RbIO3 in Pmn21; mBEEF; E_f: -1.20 eV per atom
ZrFeCo4 in F-43m; PBEsol; E_f: -0.18 eV per atom